First-principles data

RbGeH₂ [#5] by r²SCAN+rVV10 -> H 1s orbital occupancy per atom 1.1, VBM-referenced center of mass of the occupied H 1s partial DOS -4.36 eV
Ti₄HgGaN₂ [#187] by r2SCAN meta-GGA -> Ga 4p orbital occupancy per atom 2.3, EF-referenced center of mass of the occupied Ga 4p partial DOS -2.89 eV, N 2p orbital occupancy per atom 4.1, EF-referenced center of mass of the occupied N 2p partial DOS -5.62 eV